DFT results

compound; case; functional; remark; lattice thermal conductivity κL (300 K, 1e17 defects/cm³) [W/m·K]; lattice component of the thermal conductivity at 300 K with 1 × 10¹⁸ defects per cm³ [W/m·K]; κL at 300 K with 1 × 10¹⁹ defects/cm³ [W/m·K]; κ_latt(300 K) at a defect concentration of 1×10²⁰ cm⁻³ [W/m·K]; 300 K lattice thermal conductivity at a defect density of 1E21 cm-3 [W/m·K]
3C-silicon carbide; Cl_C center, q = +3, without phonon-carrier scattering; HSE06 (partly with r2SCAN force constants) + T-matrix and Boltzmann transport; "the same calculation in r2SCAN missed its lab check on dopants that give free carriers; the defect's scattering is probably a little low; may not be converged in the phonon mesh; from a small supercell, whose images affect the defect strongly"; 540; 527; 446; 265; 124